DFT results

| Crystal | Symmetry | Method | Remark | Result |
|---|---|---|---|---|
| Hf3Te | Pm-3n | hybrid DFT (HSE06) | doubtful: it includes the strain energy of another functional's geometry | ΔEf -0.20 eV/atom |
| Al2In3P2Sb3 | R3m | r2SCAN+SOC | - | V/N 28.9 Å^3/atom |
| TiIn2MgO6 | R3 | DFT (r2SCAN) | - | hole conductivity effective mass (directional harmonic mean) 2.327 m_0 |
| Si3C2Ge | I-4m2 | rVV10 | - | electronic DOS in a window of about ±0.2 eV centered on the Fermi energy 0.195 states/eV per atom |